## layered perovskite La2Ti2O7 in P2_1, No. 4
RPBE results
static dielectric constant ε_0: 56.7
experiment: static permittivity = 47 (ceramic, at 7.8 GHz)

## fergusonite LaNbO4
DFT (r2SCAN) results
static dielectric constant ε_0: 23.7
experiment: static permittivity = 19.3 (microwave dielectric ceramic)

## SmPO4 in P2_1/c, No. 14
r²SCAN+D3 results
static dielectric constant ε_0: 10.8
experiment: static permittivity = 11.1 (ceramic, at microwave frequency)

## cubic ScF3
HSE06+D3 results
static dielectric constant ε_0: 7.0

## BaEu2ZnO5 in Pnma, No. 62
PBEsol+U results
remark: on the crystal relaxed again in that, with a U of 8.8 eV on Eu
static dielectric constant ε_0: 23.8
experiment: static permittivity = 18.1 (ceramic, microwave frequency (GHz))

## 8H hexagonal perovskite LiBa4Ta3O12
PBE0 results
static dielectric constant ε_0: 38.7
experiment: LiBa4Ta3O12 (8H): static permittivity = 28 (polycrystal, 298 K)

## KVO3 in Pbcm, No. 57
DFT (r2SCAN) results
static dielectric constant ε_0: 12.4
experiment: static permittivity = 9.5 (single crystal, along Z)

## spinel CdIn2S4
hybrid DFT (HSE06) results
static dielectric constant ε_0: 12.5
experiment: static permittivity = 17